First-principles data

Q: What does r²SCAN give for AlN:Zn,Si (16.7 and 16.7 cat%, respectively), layered hexagonal structure with the layers fixed flat (clamped to the wurtzite phase's (0001) plane at -3% biaxial strain, one quasi-random Al32Zn8Si8N48 cell) (remark: not checked against measurements)?
A: The ΔE vs. wurtzite film is 674.0 meV per formula unit.